Simulation summary

BiGeTe3 (P-31m)
functional: AMSET without the carriers' screening of phonons (r2SCAN's bands fitted to HSE06's, with spin-orbit coupling)
AMSET-calculated electron mobility μe at 600 K: 248 cm²/(V s)
peak n-type thermoelectric power factor S²σ at 600 K from AMSET: 4.7 μW/(cm K²)
thermoelectric power from AMSET for 10¹⁹ electrons/cm³ at 600 K: -132 μV/K
peak dimensionless figure of merit for electron carriers at 600 K with an assumed phonon thermal conductivity κph: 0.20
AMSET electron mobility along the second-best axis at 600 K: 336 cm²/(V s)
polar optical phonon scattering rate of electrons in the pure crystal at 600 K: 56.8 per ps

ZrPbO4 (P2/c)
functional: DD-RSH-CAM with spin-orbit coupling
calculated energy band gap: 4.08 eV

Fe8Sr12O27 (P-1)
functional: r2SCAN+U
mean atomic volume: 12.8 Å³ per atom

Zr3Mg (Pm-3n), (221) slab
functional: r2SCAN
work function Φ: 3.51 eV

zinc-blende InP (F-43m)
functional: r2SCANh
enthalpy of formation: -0.41 eV atom⁻¹
expt.: formation enthalpy = -88.7 kJ/mol, or -0.46 eV/atom (298 K)

Sn3Y2Sb (I41/amd)
functional: r2SCAN+rVV10, harmonic
r2SCAN+vdW rms vibrational amplitude of Sn per Cartesian direction at 298 K: 0.0909 Å

InMg2AgSe4 (Pmn21), temperature: 300
functional: PBEsol
maximum directional κ_lat at T = 300 K from the phonon BTE with PBEsol force constants: 1.83 W/(m·K)
κl,avg (300 K, isotopically pure, BTE, PBEsol): 1.71 W/(m·K)
relative contribution of four-phonon processes to the scattering of heat-carrying modes at 300 K, from the Boltzmann transport equation with the PBEsol functional: 25.4 %
thermal-conductivity-weighted median phonon mean free path Λ50 at 300 K (Boltzmann transport, PBEsol): 49.1 nm
κL along a at 300 K (PBEsol, phonon BTE): 1.75 W/(m·K)
lattice thermal conductivity along the b axis at 300 K from the Boltzmann transport equation with PBEsol: 1.48 W/(m·K)

α-Sn2Co3
functional: PBEsol
shear modulus G: 79 GPa
Young's modulus: 205 GPa

CuPbF6 (P-1)
functional: r2SCAN+U
shear modulus G: 19 GPa
Young's modulus: 47 GPa

Zr2Fe2Ca3SiO12 (I41/acd), (110) slab
functional: r2SCAN
remark: may be polar
surface energy: 1.54 J/m^2

cubic TiCs2I6
functional: r2SCAN+rVV10
mean atomic volume: 41.4 Å³ per atom

Sr2Cd6In (P-3m1)
functional: r2SCAN
maximum phonon frequency ω_max at the Gamma point (no NAC): 136 1/cm
wavenumber of the softest optical phonon: 52 1/cm
Sr vibrational wavenumber (in phase with its own images): 92.6 1/cm

IrAg2F6 (C2/m)
functional: HSE06
highest Γ-point phonon frequency without LO–TO splitting (HSE06): 614 1/cm

α-Ta, (310) slab
functional: r2SCAN
work function Φ: 3.84 eV
expt.: Ta (A2, Im-3m): work function = 4.1 eV

AlCuP2S6 (R3)
functional: the Bethe-Salpeter equation for an X-ray absorption spectrum (on r2SCAN's bands)
remark: at one of S's 2 sites
S K-edge XANES first-peak cross section (BSE): 0.31 Mb

CoNiSm2O6 (P21/c), temperature: 300
functional: Boltzmann equation in PET-OMat, on a structure that the potential relaxed and DFT didn't
remark: without scattering by spins
MLIP-BTE κl ∥ b at 300 K: 4.32 W/(m·K)
c-axis phonon thermal conductivity κph at T = 300 K (Boltzmann transport equation, MLFF): 5.37 W/(m·K)